| Compound | System | Theory | Remark | Result |
|---|---|---|---|---|
| H$_{2}$O* dissociation into OH* + H* on the Ru(10-15) surface at an acac coverage of 1.8 nm⁻² | 1.69 nm² cell, acac: acetylacetonate | optB88-vdW//rev-vdW-DF2 | the same calculation in rev-vdW-DF2 missed its lab check on clean surfaces' barriers; the barrier may be far too high, as the path may not begin at the reactant's lowest pose; any barrier to entering the layer is left out | E$_{TS}$ relative to the gas-phase reactant -0.09 eV |
| N$_{2}$H$_{4}$(ad) → 2 NH$_{2}$(ad) on Ir(111) (NH precoverage: 7.8 nm⁻²) | lateral cell area: 1.03 nm² | RPBE//rev-vdW-DF2 | the barrier may be too high, as the path starts above the reactants' lowest state; the layer rearranges into a higher form than its reference, and a lower one may exist; any barrier to entering the layer is left out | E$_{TS}$ relative to the gas-phase reactant 1.03 eV |
| the reaction SiH4* → SiH3* + H* on Mo(110) precovered with 10.7 O per nm² | 1.12 nm² cell | r²SCAN+rVV10//rev-vdW-DF2 | the same calculation in rev-vdW-DF2 missed its lab check on clean surfaces' barriers; the layer has a lower arrangement that the search missed; any barrier to entering the layer is left out | E$_{TS}$ relative to the gas-phase reactant -0.28 eV |
| the reaction Si3H8* → SiH3SiH2* + SiH3* on Si-terminated tetragonal MoSi2(112) | - | RPBE//rev-vdW-DF2 | - | E$_{TS}$ relative to the gas-phase reactant 1.03 eV |
| the reaction Cu(hfac)(vtms)* → Cu(hfac)* + vtms* on Al-terminated θ-CuAl2(001) precovered with 5.5 CH3 per nm² | 1.83 nm² cell, hfac: hexafluoroacetylacetonate, vtms: vinyltrimethylsilane, SiC5H12 | RPBE//rev-vdW-DF2 | the saddle has no imaginary mode on a rigid slab; the surface itself rearranges; the layer rearranges into a higher form than its reference, and a lower one may exist; further bonds break past the saddle | E$_{TS}$ relative to the gas-phase reactant 2.12 eV |
| surface reaction Al(C$_{2}$H$_{5}$)$_{2}$I_ads → Al(C$_{2}$H$_{5}$)I_ads + C$_{2}$H$_{5}$_ads at the Al/Sc-terminated (111) surface of Al$_{3}$Sc | - | r²SCAN+rVV10//rev-vdW-DF2 | the same calculation in rev-vdW-DF2 missed its lab check | E$_{TS}$ relative to the gas-phase reactant -1.37 eV |
| decomposition of chemisorbed or physisorbed TiI4 to surface-bound TiI3 and I on N/Ti-terminated TiN(100) | - | optB88-vdW//rev-vdW-DF2 | the same calculation in rev-vdW-DF2 missed its lab check; DFT didn't follow the whole path | E$_{TS}$ relative to the gas-phase reactant -2.13 eV |
| the reaction cyclo[CH2CH2CH2CH2CH2CH2]* → cyclo[CH2CH2CH2CH2CH2CH]* + H* on Al-terminated γ-TiAl(110) | - | RPBE//rev-vdW-DF2 | - | E$_{TS}$ relative to the gas-phase reactant 1.92 eV |
| CH$_{3}$F(a) → CH$_{3}$(a) + F(a) on the Si-terminated (110) face of Mo$_{3}$Si | - | RPBE//rev-vdW-DF2 | a structure isn't fully relaxed | E$_{TS}$ relative to the gas-phase reactant 1.00 eV |
| the reaction Co(CO)3(NO)* → Co(CO)3* + NO* on Co(0001) | - | r²SCAN+rVV10//rev-vdW-DF2 | the same calculation in rev-vdW-DF2 missed its lab check; it probably has a faster way to split | E$_{TS}$ relative to the gas-phase reactant -2.66 eV |
| surface reaction SiCl$_{3}$N(CH$_{3}$)$_{2}$_ads → SiCl$_{2}$N(CH$_{3}$)$_{2}$_ads + Cl_ads on CoSi(100), Co/Si termination | - | optB88-vdW//rev-vdW-DF2 | the same calculation in rev-vdW-DF2 missed its lab check; DFT didn't follow the whole path | E$_{TS}$ relative to the gas-phase reactant -0.83 eV |
| the reaction SiCl3CH3* → SiCl2CH3* + Cl* on W(110) | - | RPBE//rev-vdW-DF2 | - | E$_{TS}$ relative to the gas-phase reactant 0.83 eV |
| reaction HCl* → Cl* + H* on Si-terminated CoSi2(111) precovered with 8.1 Cl per nm² | lateral cell area: 1.12 nm² | r²SCAN+rVV10//rev-vdW-DF2 | the same calculation in rev-vdW-DF2 missed its lab check on clean surfaces' barriers; the barrier may be too high, as the path starts above the reactants' lowest state; the surface itself rearranges | E$_{TS}$ relative to the gas-phase reactant 1.67 eV; transition-state energy relative to that on the clean surface, both referenced to the gas phase 1.68 eV |
| reaction Ru(acac)3* → Ru(acac)2* + acac* on Al-terminated RuAl(100) precovered with 1.2 acac per nm² | 1.61 nm² cell, acac: acetylacetonate | RPBE//rev-vdW-DF2 | the path may rise further; any barrier to entering the layer is left out; only an estimate, as no saddle converged | E$_{TS}$ relative to the gas-phase reactant -0.30 eV |
| bond-breaking step N$_{2}$H$_{4}$* → NH$_{2}$NH* + hydrogen adatom on rhodium (111) with a preadsorbed CH$_{2}$CHCH$_{2}$ density of 3.0 nm⁻² | lateral cell area: 1.01 nm² | RPBE//rev-vdW-DF2 | any barrier to entering the layer is left out | E$_{TS}$ relative to the gas-phase reactant 0.96 eV |
| surface reaction AlHI$_{2}$_ads → AlHI_ads + I_ads on RhAl(110), Al/Rh termination | - | optB88-vdW//rev-vdW-DF2 | the same calculation in rev-vdW-DF2 missed its lab check | E$_{TS}$ relative to the gas-phase reactant -2.86 eV |
| C$_{2}$H$_{2}$* → CHC* + H* on I-precovered Al/Ni-terminated NiAl(110) (3.2 I/nm²) | lateral cell area: 0.94 nm² | optB88-vdW//rev-vdW-DF2 | the same calculation in rev-vdW-DF2 missed its lab check on clean surfaces' barriers; the barrier may be too high, as the path starts above the reactants' lowest state; any barrier to entering the layer is left out | E$_{TS}$ relative to the gas-phase reactant -0.63 eV |
| surface reaction Al(CH$_{3}$CH(CH$_{2}$)CH$_{3}$)2Cl(ads) → Al(CH$_{3}$CH(CH$_{2}$)CH$_{3}$)2(ads) + Cl(ads) on IrAl(110) with mixed Al/Ir termination | - | r²SCAN+rVV10//rev-vdW-DF2 | the same calculation in rev-vdW-DF2 missed its lab check; the saddle has no imaginary mode on a rigid slab; the saddle is mainly another motion than the bond's breaking; the top lies below the separated reactants or products | E$_{TS}$ relative to the gas-phase reactant -2.50 eV |
| cleavage of bromine from surface-bound TiBr$_{4}$, with TiBr$_{3}$ and Br both staying adsorbed, on C54-TiSi$_{2}$(111) terminated by silicon | - | RPBE//rev-vdW-DF2 | - | E$_{TS}$ relative to the gas-phase reactant 0.68 eV |
| surface reaction SiH$_{2}$F$_{2}$_ads → SiHF$_{2}$_ads + H_ads on NiSi(111), Ni/Si termination | - | RPBE//rev-vdW-DF2 | - | E$_{TS}$ relative to the gas-phase reactant 0.46 eV |